First-principles data

PbAl2Se2S2 in Cccm, #66 by r²SCAN+rVV10 shifted to the HSE06 gap -> refractive index along the a axis at 589 nm 2.70, nb(589 nm) 2.89, nc(589 nm) 2.75
HfNiGe2 in P4/nmm, #129 by DFT (r2SCAN) -> hyperbolic window width 0.00 eV, interband ε2 averaged over 800–2500 nm 51
ScHf4Zr4 in I4/mmm, #139 by DFT (r2SCAN) -> Sc 3d projected DOS at the Fermi level (states/eV per Sc atom) 1.36, Hf 5d projected DOS at the Fermi level (states/eV per Hf atom) 1.07, Zr 4d projected DOS at the Fermi level (states/eV per Zr atom) 1.20
BaGa2Si2O8 in P2_1/c, #14 by DFT (r2SCAN) -> Vzz(Ba) 8.53 ×10²¹ V/m², quadrupole asymmetry parameter for barium 0.57, modulus of the barium nuclear quadrupole coupling e²Qq/h 48.7 MHz, position of the highest-frequency peak in the barium NQR spectrum 25.6 MHz
DyPt3B in P4mm by DFT (r2SCAN) -> average Bader charge of Dy 1.82 e, average Bader charge of Pt -0.73 e, average Bader charge of B 0.38 e
RbGd2AgS4 in Cmcm, #63 by r²SCAN+rVV10 -> me*[100] 0.45 m_0, electron effective mass along b 1.4 m_0, c-axis electron effective mass 11 m_0
elpasolite Cs2NaLuCl6 in Fm-3m, #225 by r²SCAN+rVV10 -> ΔE(VB1–VB2) 0.00 eV
ZnVO3 in P-1, #2 by hybrid DFT (HSE06) -> maximum absolute local magnetic moment on V (atomic-sphere integration) 0.74 Bohr magnetons
PdAg3Zn4 in Pmna by DFT (r2SCAN) -> shortest Ag–Zn bond length 2.72 Å, shortest Pd–Zn bond length 2.72 Å
LaRhZn in Pnma, #62 by DFT (r2SCAN) -> G 27.3 GPa, modulus of elasticity 74.2 GPa, lateral contraction ratio ν 0.36, theoretical density 8.25 g/cm3, B 86.7 GPa, elastic anisotropy index Aᵁ 0.44
CoSe in Pmmn by r²SCAN+rVV10 -> number of electrons in occupied 3d states per Co atom 7.7, occupied Co 3d band centre relative to EF -2.74 eV, number of electrons in occupied 4p states per Se atom 4.6, occupied Se 4p band centre relative to EF -4.14 eV
RbAuO in I4/mmm, #139 by DFT (r2SCAN) -> Vzz(Rb) 5.89 ×10²¹ V/m², quadrupole asymmetry parameter for rubidium 0.79, modulus of the rubidium nuclear quadrupole coupling e²Qq/h 19.0 MHz, position of the highest-frequency peak in the rubidium NQR spectrum 10.4 MHz, Vzz(O) -11.7 ×10²¹ V/m², quadrupole asymmetry parameter for oxygen 0.28